Compound; Case; Method; Remark; Result
amorphous mixed oxide of indium, gallium and zinc in the atomic proportions 2:3:1; "In atom (bonded to 5 O; 3.92 Å from the defect) at an O vacancy holding one H (charge -1; as H on metal; the missing O was bonded to 2 In, 1 Ga and 1 Zn; nearest metals In at 1.7 Å, Zn at 2.2 Å, Ga at 2.3 Å, In at 3.1 Å and Ga at 3.4 Å)"; LAK on r2SCAN geometries; "such values missed their lab check, which had only other elements; a learned potential made the glass; it may ionize in a larger cell; metals trap two of the electrons, and in HSE06 such forms are almost never as stable as charge +1"; ¹¹⁵In C_Q 178 MHz
amorphous In-Ga oxide (In:Ga = 2:1); O atom (bonded to 2 In and 2 Ga at 2.04 to 2.19 Å), defect-free, quenched sample 6; r²SCAN; "such values missed their lab check; a learned potential made the glass"; "oxygen-17 quadrupolar coupling C_Q 1.54 MHz; quadrupole asymmetry parameter η 0.67"